Simulation summary

La3Fe in P-1; DFT-r2SCAN; ⟨V_Bader⟩(La) 33.5 Å³; ⟨V_Bader⟩(Fe) 23.1 Å³
CeNiRhSi2 in P4/nmm; DFT-r2SCAN; ⟨V_Bader⟩(Ce) 18.6 Å³; ⟨V_Bader⟩(Ni) 14.7 Å³; ⟨V_Bader⟩(Rh) 18.4 Å³; ⟨V_Bader⟩(Si) 14.1 Å³
SiTeSe in C2/m; r²SCAN+rVV10; ⟨V_Bader⟩(Si) 12.5 Å³; ⟨V_Bader⟩(Te) 41.6 Å³; ⟨V_Bader⟩(Se) 34.3 Å³
NiPTe in Pmn21; DFT-r2SCAN; ⟨V_Bader⟩(P) 18.4 Å³; ⟨V_Bader⟩(Ni) 11.7 Å³; ⟨V_Bader⟩(Te) 24.1 Å³
zinc metagermanate (ZnGeO3) in C2/c; DFT-r2SCAN; ⟨V_Bader⟩(Zn) 8.9 Å³; ⟨V_Bader⟩(Ge) 7.8 Å³; ⟨V_Bader⟩(O) 13.1 Å³
CuAgAu2 in P4/mmm; DFT-r2SCAN; ⟨V_Bader⟩(Cu) 11.9 Å³; ⟨V_Bader⟩(Ag) 15.2 Å³; ⟨V_Bader⟩(Au) 18.5 Å³
MoRhIr2 in Amm2; DFT-r2SCAN; ⟨V_Bader⟩(Mo) 11.9 Å³; ⟨V_Bader⟩(Rh) 13.9 Å³; ⟨V_Bader⟩(Ir) 15.6 Å³
TaRhIrPt in Pmmm; DFT-r2SCAN; ⟨V_Bader⟩(Ta) 11.7 Å³; ⟨V_Bader⟩(Rh) 14.5 Å³; ⟨V_Bader⟩(Ir) 16.8 Å³; ⟨V_Bader⟩(Pt) 16.7 Å³
Mn4As6S3 in R3m; DFT-r2SCAN; ⟨V_Bader⟩(Mn) 10.5 Å³; ⟨V_Bader⟩(As) 23.3 Å³; ⟨V_Bader⟩(S) 24.7 Å³
Pd3(AsO4)2 in P-1; DFT-r2SCAN; ⟨V_Bader⟩(Pd) 18.4 Å³; ⟨V_Bader⟩(As) 8.2 Å³; ⟨V_Bader⟩(O) 14.2 Å³
CoTcO4Br in P-1; r²SCAN+U+rVV10; ⟨V_Bader⟩(Co) 10.1 Å³; ⟨V_Bader⟩(Tc) 11.0 Å³; ⟨V_Bader⟩(O) 15.5 Å³; ⟨V_Bader⟩(Br) 31.2 Å³
potassium hexafluoroarsenate (KAsF6) in R-3m; DFT-r2SCAN; ⟨V_Bader⟩(K) 19.2 Å³; ⟨V_Bader⟩(As) 5.0 Å³; ⟨V_Bader⟩(F) 14.7 Å³
CeW2Si2C in P4/mmm; DFT-r2SCAN; ⟨V_Bader⟩(Ce) 19.1 Å³; ⟨V_Bader⟩(W) 15.5 Å³; ⟨V_Bader⟩(Si) 17.4 Å³; ⟨V_Bader⟩(C) 10.6 Å³
V6GaAl in Pm-3; DFT-r2SCAN; ⟨V_Bader⟩(V) 13.2 Å³; ⟨V_Bader⟩(Ga) 18.1 Å³; ⟨V_Bader⟩(Al) 15.3 Å³
Y3S2 in R-3m; DFT-r2SCAN; ⟨V_Bader⟩(Y) 22.4 Å³; ⟨V_Bader⟩(S) 26.8 Å³
C8H16Cl3N4S2Sb in P-1; r²SCAN+rVV10; ⟨V_Bader⟩(N) 13.5 Å³; ⟨V_Bader⟩(H) 5.9 Å³; ⟨V_Bader⟩(Sb) 22.9 Å³; ⟨V_Bader⟩(C) 7.6 Å³; ⟨V_Bader⟩(S) 27.7 Å³; ⟨V_Bader⟩(Cl) 33.2 Å³
americium(II) iodide (AmI2) in P21/c; r²SCAN+rVV10; ⟨V_Bader⟩(Am) 25.2 Å³; ⟨V_Bader⟩(I) 45.9 Å³
Y5Co5In in Cmcm; DFT-r2SCAN; ⟨V_Bader⟩(Y) 17.3 Å³; ⟨V_Bader⟩(Co) 22.8 Å³; ⟨V_Bader⟩(In) 25.9 Å³
Sc3Pd in Immm; DFT-r2SCAN; ⟨V_Bader⟩(Sc) 16.9 Å³; ⟨V_Bader⟩(Pd) 33.7 Å³
TiCrRhGa in F-43m; DFT-r2SCAN; ⟨V_Bader⟩(Ti) 10.2 Å³; ⟨V_Bader⟩(Cr) 12.9 Å³; ⟨V_Bader⟩(Rh) 20.1 Å³; ⟨V_Bader⟩(Ga) 14.7 Å³
Mg2Rh in Cmcm; DFT-r2SCAN; ⟨V_Bader⟩(Mg) 6.2 Å³; ⟨V_Bader⟩(Rh) 36.5 Å³
Co3FeO8 in Cc; r²SCAN+U; ⟨V_Bader⟩(Co) 6.6 Å³; ⟨V_Bader⟩(Fe) 7.2 Å³; ⟨V_Bader⟩(O) 11.3 Å³
Sc3RhPd2 in P4/mmm; DFT-r2SCAN; ⟨V_Bader⟩(Sc) 10.6 Å³; ⟨V_Bader⟩(Rh) 24.1 Å³; ⟨V_Bader⟩(Pd) 24.3 Å³
K2BeF4 in Pnma; DFT-r2SCAN; ⟨V_Bader⟩(K) 18.4 Å³; ⟨V_Bader⟩(Be) 1.3 Å³; ⟨V_Bader⟩(F) 15.6 Å³
CsK2UF6 in R3; r²SCAN+U; ⟨V_Bader⟩(Cs) 38.3 Å³; ⟨V_Bader⟩(K) 20.1 Å³; ⟨V_Bader⟩(U) 21.9 Å³; ⟨V_Bader⟩(F) 19.1 Å³
otavite (cadmium carbonate); DFT-r2SCAN; ⟨V_Bader⟩(Cd) 14.2 Å³; ⟨V_Bader⟩(C) 3.1 Å³; ⟨V_Bader⟩(O) 13.4 Å³
Mn5(AsO4)3Cl in P63/m; r²SCAN+U; ⟨V_Bader⟩(Mn) 10.5 Å³; ⟨V_Bader⟩(As) 7.6 Å³; ⟨V_Bader⟩(O) 13.7 Å³; ⟨V_Bader⟩(Cl) 25.1 Å³
PuCoAl in Amm2; DFT-r2SCAN; ⟨V_Bader⟩(Pu) 20.7 Å³; ⟨V_Bader⟩(Co) 20.3 Å³; ⟨V_Bader⟩(Al) 11.4 Å³
BaB2Se4 in I4/m; DFT-r2SCAN; ⟨V_Bader⟩(Ba) 29.5 Å³; ⟨V_Bader⟩(B) 6.8 Å³; ⟨V_Bader⟩(Se) 31.4 Å³
V2NiGe in P4/mmm; DFT-r2SCAN; ⟨V_Bader⟩(V) 10.7 Å³; ⟨V_Bader⟩(Ni) 13.5 Å³; ⟨V_Bader⟩(Ge) 16.3 Å³
Sr3NiTc2O9 in P-3m1; r²SCAN+U; ⟨V_Bader⟩(Sr) 15.8 Å³; ⟨V_Bader⟩(Ni) 8.1 Å³; ⟨V_Bader⟩(Tc) 9.3 Å³; ⟨V_Bader⟩(O) 12.1 Å³
Sr2Ir4Sn3Sb in P-4m2; DFT-r2SCAN; ⟨V_Bader⟩(Sr) 18.4 Å³; ⟨V_Bader⟩(Ir) 26.0 Å³; ⟨V_Bader⟩(Sn) 19.9 Å³; ⟨V_Bader⟩(Sb) 21.6 Å³